We ran PBEsol on Zr2W2C3 in R-3m and found that its lowest optical-branch frequency at the BZ center (negative for an imaginary mode) is 80.33 cm^-1, its phonon contribution to the basal-plane electrical resistivity at 300 K is 46.36 uOhm cm, its phonon resistivity ρ_ph parallel to c at T = 300 K is 64.45 uOhm cm, its EPC constant λ is 0.666 and its electron mean free path λ (300 K) is 4.254 nm.
We ran r2SCAN on YCO in C2/m, #12 and found that its lowest optical-branch frequency at the BZ center (negative for an imaginary mode) is 121.8 cm^-1.
We ran r2SCAN on InTi₂Hf₃ in Cmmm, #65 (at a pressure of 3 GPa) and found that its lowest optical-branch frequency at the BZ center (negative for an imaginary mode) is 101.9 cm^-1.
We ran PBEsol on NaCsSeF₆ in P312, #149 and found that its lowest optical-branch frequency at the BZ center (negative for an imaginary mode) is 48.44 cm^-1, its average high-frequency dielectric constant is 2.145, its static refractive index n(0) averaged over directions is 1.464 and its signed birefringence (n_ε − n_ω) is -0.003.
We ran PET-OMAD-S (machine-learned potential) on YLi₂RbCl₆ in R-3, #148 (sheared by +1.8% between the [0001] and [1-100] axes) and found that its lowest optical-branch frequency at the BZ center (negative for an imaginary mode) is 43.92 cm^-1.
We ran r2SCAN on Ga₂Al₄P₃Bi₃ in P-4m2, #115 and found that its lowest optical-branch frequency at the BZ center (negative for an imaginary mode) is 36.70 cm^-1, its Tr(κ_L)/3 at 300 K is 15.31 W m-1 K-1, its lattice thermal conductivity κ_⊥ (normal to c) at 300 K is 18.19 W m-1 K-1, its lattice thermal conductivity parallel to c (300 K) is 9.557 W m-1 K-1 and its average lattice thermal conductivity of the isotopically pure crystal at 300 K is 15.38 W m-1 K-1.
When SnGaO₂ in R-3m, #166 is calculated with SevenNet-0 (machine-learned potential), the lowest optical-branch frequency at the BZ center (negative for an imaginary mode) is 43.53 cm^-1.
We ran rev-vdW-DF2 on SrAuSn2Si in I4mm and found that its lowest optical-branch frequency at the BZ center (negative for an imaginary mode) is 54.80 cm^-1.
When ScK₂CsP₂O₈ in P-3m1, #164 (+2.4% [11-20] uniaxial strain) is calculated with PBEsol, the lowest optical-branch frequency at the BZ center (negative for an imaginary mode) is 60.82 cm^-1, the average high-frequency dielectric constant is 3.071 and the static refractive index n(0) averaged over directions is 1.752.
When InGa3P4 in Pm is calculated with PBEsol, the lowest optical-branch frequency at the BZ center (negative for an imaginary mode) is 55.88 cm^-1.
We ran r2SCAN on Sc2NiGa3 in P3m1 and found that its lowest optical-branch frequency at the BZ center (negative for an imaginary mode) is 122.5 cm^-1.
We ran PBEsol on fluorite-type NiSi₂ (under biaxial strain of -0.75% in the (110) plane) and found that its lowest optical-branch frequency at the BZ center (negative for an imaginary mode) is 308.6 cm^-1, its EPC constant λ is 0.267 and its electron mean free path λ (300 K) is 13.60 nm.
We ran PET-OMat-S (machine-learned potential) on LiBaInSb2 in I-4m2 and found that its lowest optical-branch frequency at the BZ center (negative for an imaginary mode) is 52.39 cm^-1.
When Co₃MoSi₄ in R3, #146 is calculated with PET-OMat-S (machine-learned potential), the lowest optical-branch frequency at the BZ center (negative for an imaginary mode) is 148.8 cm^-1.
When ClBr in P2₁/c, #14 is calculated with r2SCAN+D3(BJ), the lowest optical-branch frequency at the BZ center (negative for an imaginary mode) is 27.68 cm^-1.
We ran r2SCAN on AuTi₃N in Pm-3m, #221 (under biaxial strain of +2% in the (001) plane) and found that its lowest optical-branch frequency at the BZ center (negative for an imaginary mode) is 125.0 cm^-1.
We ran SevenNet-l3i5 (machine-learned potential) on B1 InN (-1.5% [110] uniaxial strain) and found that its lowest optical-branch frequency at the BZ center (negative for an imaginary mode) is 235.8 cm^-1.
When PbSnGe₂ in Pmc2₁, #26 (+1.6% (001) biaxial strain, out-of-plane dimension fixed) is calculated with r2SCAN, the lowest optical-branch frequency at the BZ center (negative for an imaginary mode) is 30.06 cm^-1.
When Al₃Ga₂N₃P₂ in R3m, #160 (at a pressure of 2.5 GPa) is calculated with PBEsol, the lowest optical-branch frequency at the BZ center (negative for an imaginary mode) is 60.65 cm^-1.
We ran r2SCAN on AlGa₇N₅As₃ in P3m1, #156 and found that its lowest optical-branch frequency at the BZ center (negative for an imaginary mode) is 59.58 cm^-1.
When InTi₃ in I4/mmm, #139 (-1% [001] uniaxial strain) is calculated with MACE-MPA-0 (machine-learned potential), the lowest optical-branch frequency at the BZ center (negative for an imaginary mode) is 130.3 cm^-1.
When Hg₄BeSTe₄ in Imm2, #44 is calculated with PET-MAD-S 1.6 (machine-learned potential), the lowest optical-branch frequency at the BZ center (negative for an imaginary mode) is -134.5 cm^-1.
When ScCaNaF₆ in P3, #143 is calculated with r2SCAN, the lowest optical-branch frequency at the BZ center (negative for an imaginary mode) is 61.56 cm^-1.
We ran PBEsol on Ag2CdSnS4 in Pm (+4.5% uniaxial strain along [100]) and found that its lowest optical-branch frequency at the BZ center (negative for an imaginary mode) is 28.60 cm^-1.
When Al₅RhLa in P4/mmm, #123 is calculated with PBEsol, the lowest optical-branch frequency at the BZ center (negative for an imaginary mode) is 130.2 cm^-1, the phonon contribution to the basal-plane electrical resistivity at 300 K is 9.551 uOhm cm, the phonon resistivity ρ_ph parallel to c at T = 300 K is 22.85 uOhm cm, the EPC constant λ is 0.243 and the electron mean free path λ (300 K) is 14.94 nm.
When Cd₃S₂Se in Immm, #71 (at a pressure of 1.5 GPa) is calculated with r2SCAN, the lowest optical-branch frequency at the BZ center (negative for an imaginary mode) is 64.90 cm^-1.
When BBr3 in P63/m (at 3 GPa) is calculated with PET-OMAD-S+D3(BJ) (machine-learned potential), the lowest optical-branch frequency at the BZ center (negative for an imaginary mode) is 46.45 cm^-1.
When Rb2Li2SeTe in P4mm is calculated with PET-OMAD-S (machine-learned potential), the lowest optical-branch frequency at the BZ center (negative for an imaginary mode) is 61.89 cm^-1, the Tr(κ_L)/3 at 300 K is 1.236 W m-1 K-1, the lattice thermal conductivity κ_⊥ (normal to c) at 300 K is 1.505 W m-1 K-1, the lattice thermal conductivity parallel to c (300 K) is 0.699 W m-1 K-1 and the average lattice thermal conductivity of the isotopically pure crystal at 300 K is 1.250 W m-1 K-1.
When AgK₃Cl₄ in Cmmm, #65 is calculated with r2SCAN, the lowest optical-branch frequency at the BZ center (negative for an imaginary mode) is 31.52 cm^-1, the average high-frequency dielectric constant is 2.617 and the static refractive index n(0) averaged over directions is 1.618.
When kesterite Cu2CdGeS4 in I-4 is calculated with r2SCAN, the lowest optical-branch frequency at the BZ center (negative for an imaginary mode) is 67.39 cm^-1.
When SiBr2Cl in C2/m (at 0.5 GPa) is calculated with MACE-MPA-0+D3(BJ) (machine-learned potential), the lowest optical-branch frequency at the BZ center (negative for an imaginary mode) is 29.00 cm^-1.
We ran PBEsol on RaNa₄P₂ in R-3m, #166 (-3% strain along [1-100], no Poisson relaxation) and found that its lowest optical-branch frequency at the BZ center (negative for an imaginary mode) is 55.89 cm^-1.